First-principles data

Q: What does r2SCAN + SOC give for YMoN3 in P21/m?
A: The thermopower S (undoped, T = 900 K) is 49 μV/K.

Task: estimate the r²SCAN result for Zr6Co23 in Fm-3m.
Answer: phonon free energy Fph(50 K) 36 meV atom⁻¹, phonon free energy Fph(100 K) 34 meV atom⁻¹, phonon free energy Fph(200 K) 20 meV atom⁻¹, phonon free energy Fph(298 K) -5 meV atom⁻¹, phonon free energy Fph(600 K) -123 meV atom⁻¹ and phonon free energy Fph(1000 K) -339 meV atom⁻¹

Task: estimate the r²SCAN result for Tm2Ni2Al in Immm (remark: without LO-TO splitting).
Answer: highest Γ-point phonon frequency 315 cm^-1

Q: What does r²SCAN give for CsNa2Cl3·2H2O in C2/c?
A: The calculated lowest direct bandgap is 5.59 eV.

Q: What does HSE06 + SOC give for n-type carriers in Zn2InSbO6 in R3?
A: The largest ratio of power factor to scattering time at 300 K is 2.0 ×10¹⁰ W/(m K² s), the largest ratio of power factor to scattering time at 600 K is 5.6 ×10¹⁰ W/(m K² s) and the largest ratio of power factor to scattering time at 900 K is 10 ×10¹⁰ W/(m K² s).

Q: What does PBEsol + SOC give for Hf5ZnSb3 in P6_3/mcm?
A: The relative increase in electrical resistivity with temperature at 300 K is 0.35 % per K, the electrical resistivity at 77 K is 13 micro-ohm cm, the electrical resistivity ρ at 300 K of a 8 nm wire oriented along the most favourable of the three axes is 65 micro-ohm cm, the current-weighted electron mean free path at 300 K is 5.2 nm, the Drude lifetime τD at T = 300 K is 15 fs and the electronic heat conductivity λe at 300 K by the Wiedemann–Franz–Lorenz law is 11 W m⁻¹ K⁻¹.

Q: What does r2SCAN+rVV10 give for Cu2CdGeTe2Se2 in C2 (at T = 300 K)?
A: The lattice thermal conductivity κL of an individual 100 nm crystallite along the a axis is 1.7 W m⁻¹ K⁻¹, the κL ∥ b (within one 100 nm grain) is 2.0 W m⁻¹ K⁻¹ and the κL ∥ c (within one 100 nm grain) is 2.1 W m⁻¹ K⁻¹.

Q: What does HSE06 + SOC give for hole-type charge carriers in Rh6Sn5B2 in P-62m?
A: The largest ratio of power factor to scattering time at 300 K is 1.2 ×10¹⁰ W/(m K² s), the largest ratio of power factor to scattering time at 600 K is 1.9 ×10¹⁰ W/(m K² s) and the largest ratio of power factor to scattering time at 900 K is 1.6 ×10¹⁰ W/(m K² s).